Computed values

formula  system  method  remark  result
ZB indium arsenide  H_i  r2SCAN+rVV10 with HSE06 band edges + a hydrogenic model with r2SCAN's band mass  spin-orbit coupling matters here, and is left out; this method missed its lab check  donor level (+/0) above Ev 0.42 eV; donor level (+/0) below Ec 0.00 eV
pristine Mo(110)  O atom (in C4H10AlO; bonded to C and Al, and to 2 Mo of the surface) of reacted AlMe2(OiPr) (split into C4H10AlO (on Mo) and CH3 (on Mo)), at a coverage of 0.89/nm²  PBEsol ΔSCF on r2SCAN+rVV10 geometries  its lab check passed, but had no case like this; other products may be lower  Fermi-referenced O 1s XPS binding energy calibrated to a single measured peak 532.25 eV